DFT results

When a Zr_{Zn} center in zinc-blende ZnSe (F-43m, cubic) is calculated with DD-RSH-CAM, the r_min(Zr–Se), charge state q = +2 is 2.53 Å, the off-centre displacement of the Zr atom at charge +2 is 0.09 Å, the r_min(Zr–Se), charge state q = +1 is 2.58 Å, the off-centre displacement of the Zr atom at charge +1 is 0.08 Å, the r_min(Zr–Se), charge state q = 0 is 2.59 Å and the off-centre displacement of the Zr atom at charge 0 is 0.01 Å.